formula  space group  system  functional  remark  result
WP  P-6m2  (11-20) face, thickness t = 8.0 Å  PBEsol  -  mean density of states in a window of roughly ±0.2 eV centred on E_F 0.737 states/eV per atom
BiLi  P4/mmm  -  rSCAN  doubtful  mean density of states in a window of roughly ±0.2 eV centred on E_F 0.302 states/eV per atom
PdSeS  Pca21  (100) face, thickness t = 11.6 Å  WC  doubtful  mean density of states in a window of roughly ±0.2 eV centred on E_F 0.240 states/eV per atom
InN  -  (110) slab, thickness: approx. 8 Å  PBEsol  -  mean density of states in a window of roughly ±0.2 eV centred on E_F 0.245 states/eV per atom
TiHfS2Se2  Pm  two-dimensional structure, 2-layer stack  PBE+D3(BJ)  doubtful  mean density of states in a window of roughly ±0.2 eV centred on E_F 0.118 states/eV per atom
Sn4Pt  Ccce  (001) face, thickness t = 12.8 Å  PBEsol  -  mean density of states in a window of roughly ±0.2 eV centred on E_F 0.467 states/eV per atom
NiPdSi2  -  (010) slab, ~11 Å thick, indexed on the ordered crystal's axes, outermost Si replaced by Sn  r²SCAN  -  mean density of states in a window of roughly ±0.2 eV centred on E_F 0.360 states/eV per atom
VHfGe  -  (001) slab, slab thickness of about 7 Å, surface indexed in the ordered cell  MS2  -  mean density of states in a window of roughly ±0.2 eV centred on E_F 0.737 states/eV per atom
In2Cu  C2/m  (010) face, thickness t = 5.2 Å  PBEsol  doubtful  mean density of states in a window of roughly ±0.2 eV centred on E_F 0.555 states/eV per atom
BaIr2P2  I4/mmm  (101) surface, 11.3 Å film  PBEsol  -  mean density of states in a window of roughly ±0.2 eV centred on E_F 0.387 states/eV per atom
MoSi2-type Ti2Zn  I4/mmm  (001) surface, 21.4 Å film  PBEsol  -  mean density of states in a window of roughly ±0.2 eV centred on E_F 1.180 states/eV per atom
gray antimony (Sb)  -  (10-11) face, thickness t = 18.0 Å  PBEsol  -  mean density of states in a window of roughly ±0.2 eV centred on E_F 0.180 states/eV per atom
NbTa2C3  Immm  (010) face, thickness t = 6.7 Å  PBE  -  mean density of states in a window of roughly ±0.2 eV centred on E_F 0.370 states/eV per atom
PdCoGeSi  P21  -  PBE  -  mean density of states in a window of roughly ±0.2 eV centred on E_F 0.496 states/eV per atom
IrMoO5  Amm2  (010) surface, 3.9 Å film  PBE  -  mean density of states in a window of roughly ±0.2 eV centred on E_F 0.254 states/eV per atom
ordered Hf0.2Zr0.8N  I4/m  (001) face, thickness t = 4.5 Å  vdW-DF-C09  doubtful  mean density of states in a window of roughly ±0.2 eV centred on E_F 0.517 states/eV per atom
Au4Mn  I4/m  (110) face, thickness t = 4.5 Å  LDA  -  mean density of states in a window of roughly ±0.2 eV centred on E_F 0.318 states/eV per atom; spin polarization near the Fermi level -32.29 %; highest spin moment of any atom 3.956 μB
ordered W0.5Mo0.5Si2  Cmmm  (010) face, thickness t = 15.8 Å  PBEsol  -  mean density of states in a window of roughly ±0.2 eV centred on E_F 0.327 states/eV per atom
3R-NbS2  -  two-dimensional structure, 2-layer stack  LDA  -  mean density of states in a window of roughly ±0.2 eV centred on E_F 0.844 states/eV per atom
Ag2CuIn  P3m1  (11-20) surface, 7.4 Å film  PBE  doubtful  mean density of states in a window of roughly ±0.2 eV centred on E_F 0.357 states/eV per atom
LiAl  -  (110) film, about 11 Å thick, with Ag for the outermost Li  PBE  doubtful  mean density of states in a window of roughly ±0.2 eV centred on E_F 0.227 states/eV per atom
CeNi2Ge2  I4/mmm  (100) surface, 4.1 Å film  r²SCAN  -  mean density of states in a window of roughly ±0.2 eV centred on E_F 1.784 states/eV per atom
B32 ZnLi  -  -  PBE  -  mean density of states in a window of roughly ±0.2 eV centred on E_F 0.316 states/eV per atom; mean Fermi velocity ⟨v_F⟩ 9.936 10⁵ m/s
ZnCdPF  P-6m2  -  PBEsol  -  mean density of states in a window of roughly ±0.2 eV centred on E_F 0.078 states/eV per atom